Within DFT-HSE06, Ta3Mn8Cd (#156) is found to have a net magnetic moment μ of 1.36 μ_B/atom.
CrNbCN (#123) was studied in DFT-r2SCAN, where its net magnetic moment μ equals 0.00 μ_B/atom.
Within r²SCAN+rVV10, W2VSe4Te2 (#156) is found to have a net magnetic moment μ of 0.11 μ_B/atom.
MnFe2Pt2Ni5 (#99) was studied in AM05, where its net magnetic moment μ equals 1.18 μ_B/atom.
Within DFT-HSE06, NpSi2 (#15) is found to have a net magnetic moment μ of 0.00 μ_B/atom.
CdCr2VO6 (R3) (+1% uniaxial strain along [11-20]) was studied in DFT-HSE06, where its net magnetic moment μ equals 0.70 μ_B/atom.
Within DFT-PBEsol, Y6IrO12 (R-3) is found to have a net magnetic moment μ of 0.16 μ_B/atom.
WPt2Co (Cmcm) was studied in r²SCAN+rVV10, where its net magnetic moment μ equals 0.50 μ_B/atom.